Calculated properties

According to PBEsol (partly with r2SCAN force constants) + T-matrix and Boltzmann transport, a fluorine-on-phosphorus substitution in Ga1 P1 (charge-neutral defect, F relaxed from the lattice site to an interstitial-like position next to a vacancy) (remark: the same calculation in r2SCAN missed its lab check; rough, as an atom is too loosely held to be harmonic) has a threshold defect concentration (lowering the lattice thermal conductivity at 300 K by 10%) of 1.3e+18 cm⁻³ and a threshold defect concentration (lowering the lattice thermal conductivity at 300 K by 50%) of 2.5e+19 cm⁻³.

According to r2SCAN with semicore states, an In atom (bonded to 6 O at 2.11 to 2.25 Å) in a-In-Ga-O (cation ratio In:Ga = 1:1) (pristine, quenched model 1) (remark: such values missed their lab check, which had only other elements; a learned potential made the glass) has a quadrupole coupling C_Q of ¹¹⁵In of -147 MHz.

At the DD-PBE0 level, a peroxide O-O bond arising from self-trapping of holes (net charge +2) in amorphous In-Ga-Zn-O with [In]:[Ga]:[Zn] = 1:1:2 (on atoms within a few Å of an O site at the top of the valence band, originally bonded to Zn at 1.95 Å, Zn at 2.02 Å, In at 2.12 Å, In at 2.35 Å, Fermi level at the conduction band minimum, against the perfect film) (remark: a learned potential made the glass; not checked against measurements, and a related check on crystals missed; one site in one model) shows a formation energy (charge +2) of 4.81 eV.

According to r2SCAN, an In atom (bonded to 6 O; 3.59 Å from the defect) at an O vacancy (charge 0; the missing O was bonded to 2 Ga and 1 Zn; nearest metals Ga at 1.4 Å, Ga at 1.5 Å, Zn at 2.8 Å, In at 2.9 Å and In at 3.4 Å) in a-InGaZnO4 (remark: such values missed their lab check, which had only other elements; a learned potential made the glass; includes a lasting rearrangement of the glass; the sign means little, as η is near 1) has a quadrupole coupling C_Q of ¹¹⁵In of 174 MHz and a field-gradient asymmetry η of 0.93.